Within r²SCAN, monoclinic CuNaRbAs in P2₁/m is found to have a lattice constant a of 6.407 angstrom, a cell parameter along the b axis of 5.348 angstrom and a c lattice constant of 6.537 angstrom.

monoclinic ordered SrCuInSe₁.₅S₁.₅ in Cm was studied in r²SCAN, where its heat of formation equals -1.12 eV per atom.

Within GGA-PBEsol, Ga-site Cd in monoclinic GaMg₂Ca₃ in C2/m (site fraction 1/6) is found to have a substitutional energy of 0.18 eV.

cubic ordered Ta₂.₇₅Nb₀.₂₅Cr in Pm-3m was studied in PET-OMat-S (machine-learned potential), where its G_VRH equals 31.48 GPa, its isotropic Young's modulus in the Voigt–Reuss–Hill (VRH) scheme equals 89.52 GPa, its highest phonon frequency at q = 0 for the cell used in the calculation equals 218.5 cm^-1, its enthalpy of mixing ΔH_mix from the Fm-3m end members Nb₃Cr and Ta₃Cr equals -7.567 meV atom⁻¹, its Poisson's ratio (Hill) equals 0.422 and its polycrystalline P-wave velocity equals 4.034 km/s.

tetragonal barium chromate(1 0 0) surface in I4₁/amd (3.9 Å thick) was studied in HSE, where its average nearest-neighbor distance equals 1.798 angstrom, its z_max − z_min of the slab's atomic positions equals 2.555 angstrom and its shortest nearest-neighbor distance equals 1.613 angstrom.

hexagonal IrZrAs(11-20) surface in P-6m2 (4.3 Å thick) was studied in PET-MAD-S 1.6 (machine-learned potential), where its surface energy per unit area equals 1.54 J/m².

trigonal ordered Cd₀.₅Hg₀.₅S₀.₅Se₀.₅(11-20) surface in P3m1 (4.2 Å thick) was studied in PET-OMat-S+D3(BJ) (machine-learned potential), where its surface energy per unit area equals 0.33 J/m².

Within r2SCAN+D3(BJ)-ATM, Te-site P (site 1 of 3) in trigonal Pt₂TiSe₃Te₃ in P3m1 (site fraction 1/12) is found to have a near-Fermi-level density of states (DOS, window half-width ≈ 0.4 eV) of 0.378 states/eV per atom, a spin polarization near the Fermi level of 31.08 %, a total magnetization of the cell of 1.325 μ_B and a largest local spin magnetic moment μ_spin of 0.442 μ_B.

Within r²SCAN, a neutral Ge vacancy in Pd7Ge in Fm-3m (32-atom cell) is found to have a mean outward relaxation of the nearest neighbours around the defect of -0.004 angstrom and a largest displacement of a host atom of 0.008 angstrom.

Within HSE, a neutral Sr self-interstitial in rock-salt strontium sulfide in Fm-3m (supercell of 32 atoms) is found to have a theoretical width of the largest electronic gap close to E_F of 3.404 eV and a theoretical energy gap between occupied and unoccupied states of 0.000 eV. Measurements on undoped SrS (Fm-3m) find a band gap of 4.1 eV (298 K).

tetragonal tantalum diboride(1 0 0) surface in I4₁/amd (9.5 Å thick) was studied in HSE (remark: doubtful: it includes the strain energy of another functional's geometry), where its surface energy per unit area equals 2.61 J/m².

Within GGA-PBEsol, tetragonal Ga₂Rh₂Sr in I4/mmm is found to have a bulk elastic modulus of 87 GPa.

A neutral vacancy on the S sublattice (site 4 of 6) in monoclinic ordered Hg₀.₅Zn₀.₅S in Pm (supercell of 24 atoms) was studied in GGA-PBEsol, where its theoretical width of the largest electronic gap close to E_F equals 0.944 eV and its theoretical energy gap between occupied and unoccupied states equals 0.944 eV.

Within PET-OMat-S (machine-learned potential), hexagonal AlCrTaC in P-6m2 is found to have a heat of formation of -0.33 eV per atom.

A neutral vacancy on the Ca sublattice in tetragonal Zn₄CaGe₃ in P4/mmm (supercell size: 32 atoms, reference: pure elements) was studied in MACE-MPA-0 (machine-learned potential), where its defect formation enthalpy ΔH_f equals 2.22 eV.

Within r²SCAN, BaAl2Se2Te2 in Cccm is found to have a heat of formation of -1.28 eV per atom.

Vanadium-site Sn in trigonal AuPdV₂S₄ in P-3m1 (site fraction 1/8) was studied in GGA-PBEsol, where its lattice constant a equals 3.197 angstrom, its c lattice constant equals 14.97 angstrom, its ⟨d_NN⟩ (dopant site, 6-fold coordination) equals 2.497 angstrom and its ΔV_atom/V_atom equals 5.702 %.

orthorhombic Co₁₂MoTaTi₂ in Fmm2 was studied in r²SCAN (remark: doubtful), where its mean separation ⟨d⟩ between tantalum and its 12 closest neighbors equals 2.610 angstrom.

Within r2SCAN+rVV10, neutral H at an interstitial site in hexagonal Ga₂CoTi₆ in P-62m (supercell size: 27 atoms, reference: pure elements) is found to have a defect formation enthalpy ΔH_f of -0.73 eV.

La3N2S in P-3m1 was studied in r2SCAN+SOC, where its near-Fermi-level density of states (DOS, window half-width ≈ 0.4 eV) equals 0.263 states/eV per atom.

A slab cut parallel to the (001) plane of AgPt₅Mg₆ (t_film ≈ 14 Å, surface ∥ parent {101}_tet, Cd replacing the outermost Mg) was studied in HISS, where its theoretical electronic band gap equals 0.00 eV.

Within HSE12, hexagonal ZnCd₂S₃(10-10) surface in P6₃mc (6.9 Å thick) is found to have an E_vac − E_CBM of 3.63 eV.

Within GGA-PBEsol, tetragonal Co₂ZrY in P4/mmm is found to have a transverse acoustic velocity v_T in polycrystalline form of 2.439 km/s and a θ_D^el of 318.2 K.

Within SOGGA, U3Fe2PtGa3 in P-6 is found to have a V/N of 16.3 Å3/atom.